According to r2SCAN, a sheet of Zr6PS9Te2 (close pair) has an IP of 6.0 eV.
At the PBEsol level, PbRu$_2$TiO$_6$ in R3 shows a near-Fermi-level density of states (DOS, window half-width ≈ 0.4 eV) of 0.591 states/eV per atom, a degree of spin polarisation around E$_F$ of -32.60 % and a largest local spin magnetic moment μ$_{spin}$ of 0.638 Bohr magnetons.
According to rSCAN, ScInSi2O7 in Imma (remark: doubtful: the cell and its end members may not have kept one structure) has an enthalpy of mixing ΔH$_{mix}$ from the Fd$\bar{3}$m end members In$_2$Si$_2$O$_7$ and Sc$_2$Si$_2$O$_7$ of 10.77 meV/atom.
At the HSE06 level, the (11$\bar{2}$0) face of Hf$_2$GaC in P6$_3$/mmc (6.5 Å slab) shows a near-Fermi-level density of states (DOS, window half-width ≈ 0.2 eV) of 0.478 states/eV per atom.
According to r2SCAN, Zr3Co8In in P3m1 has a near-Fermi-level density of states (DOS, window half-width ≈ 0.4 eV) of 0.984 states/eV per atom, a degree of spin polarisation around E$_F$ of -43.86 % and a largest local spin magnetic moment μ$_{spin}$ of 1.545 Bohr magnetons.
According to HSE06, a neutral Yb vacancy in cubic Laves phase YbFe2 in Fd-3m (24-atom cell) has a degree of spin polarisation around E$_F$ of -57.57 %, a M$_{tot}$ per cell of 42.61 Bohr magnetons and a largest local spin magnetic moment μ$_{spin}$ of 3.034 Bohr magnetons.
According to r2SCAN, Hf$_3$ZnO in Cmcm has an E$_{form}$ of -1.2 eV per atom.
According to TM, the (100) face of Hg$_2$ZnTe$_3$ in I$\bar{4}$m2 (11.2 Å slab) has an IP of 4.9 eV.